rev-vdW-DF2 predicts that Sn substituting for In (next to 1 In and 3 Te) in In2TeSe [P63mc] (1 in 16) has a substitutional energy of 0.7 eV.

SevenNet-l3i5 (machine-learned potential) gives O substituting for N in Zr2CN [Pmmm] (under +3% of biaxial strain in the (100) plane ({110} on the underlying cubic axes), 1 in 8) a substitutional energy of -1.6 eV.

DFT-PBE gives N-site O (site 2 of 4) in YSc7N8 [P2/m] (site fraction 1/16) (remark: doubtful: it includes the strain energy of another functional's geometry) a substitutional energy of -2.9 eV.

PET-OMat-S (machine-learned potential) predicts that In-site Al in LuAu2In [Fm-3m] (site fraction 1/8) has a substitutional energy of -0.3 eV.

DFT-PBE gives O-site P (site 4 of 4) in Re2MoO9 [Cmmm] (site fraction 1/18) a substitutional energy of 6.7 eV.

SevenNet-0+D3(BJ) (machine-learned potential) predicts that F-site Se in L-antimony(III) oxyfluoride (site fraction 1/8) has a substitutional energy of 3.8 eV.

SevenNet-l3i5 (machine-learned potential) gives N-site C in θ-tantalum nitride [P-6m2] (site fraction 1/18) a substitutional energy of 1.6 eV.

MACE-MPA-0+D3(BJ) (machine-learned potential) gives I-site S (site 2 of 2) in β-bismuth monoiodide (site fraction 1/12) a substitutional energy of 0.7 eV.

DFT-PBE predicts that Nb-site Mo in TiNbAl6 [Cmmm] (site fraction 1/4) (remark: doubtful: it includes the strain energy of another functional's geometry) has a substitutional energy of 0.4 eV.

SCAN predicts that Sn-site Nb (next to 6 S) in Sn3S4Se2 [P-3m1] (site fraction 1/12) (remark: doubtful: it includes the strain energy of another functional's geometry) has a substitutional energy of -1.4 eV.

DFT-PBE predicts that Ag-site Ni in AgCd2CCl [Pm] (site fraction 1/6) has a substitutional energy of 0.1 eV.

DFT-PBEsol predicts that C substituting for N in ScTaN2 [P63/mmc] (1 in 16) has a substitutional energy of 2.3 eV.

DFT-PBE predicts that C-site P in alpha-tantalum hemicarbide (site fraction 1/9) (remark: doubtful: it includes the strain energy of another functional's geometry) has a substitutional energy of 1.8 eV.

DFT-r2SCAN predicts that Si-site B (next to 4 C) in Si4C3Ge [Pm] (site fraction 1/16) has a substitutional energy of 1.2 eV.

DFT-r2SCAN gives Ge-site Au (site 1 of 2) in SnGe2SeTe2 [Cm] (site fraction 1/8) a substitutional energy of 0.3 eV.

MACE-MPA-0 (machine-learned potential) predicts that N-site P in BC2N [P2221] (-0.8% biaxial strain in the (010) plane, 1/8 doping) has a substitutional energy of 4.5 eV.

DFT (LDA) predicts that C-site N in SnSi3C4 [P-43m] (site fraction 1/16) (remark: doubtful: it includes the strain energy of another functional's geometry) has a substitutional energy of -1.1 eV.

MACE-MPA-0 (machine-learned potential) gives C-site B in TiNbC2 [R-3m] (site fraction 1/14) a substitutional energy of 0.5 eV.

r2SCAN+rVV10 gives S-site Te (site 2 of 4) in InGa3S4 [P3m1] (site fraction 1/16) (remark: doubtful: it includes the strain energy of another functional's geometry) a substitutional energy of 1.0 eV.

DFT-PBE gives F substituting for O in RhO2 [P42/mnm] (1 in 16) a substitutional energy of -0.6 eV.

DFT-PBEsol gives Ni-site Fe in nickel(II) oxide [R-3m] (site fraction 1/14) (remark: doubtful) a substitutional energy of -0.3 eV.

DFT-PBE predicts that Au-site Li (6-fold site) in Cs4Au7Sn2 [R-3m] (site fraction 1/14) (remark: doubtful: it includes the strain energy of another functional's geometry) has a substitutional energy of -0.3 eV.

DFT-PBEsol predicts that Cr substituting for W in WMoCuAl5 [P4/mmm] (1 in 4) has a substitutional energy of 0.3 eV.

DFT (LDA) gives Si-site Al (next to 2 Ge, 3 Si and 5 W) in W3Ge2Si4 [C2/m] (site fraction 1/12) (remark: doubtful: it includes the strain energy of another functional's geometry) a substitutional energy of 0.1 eV.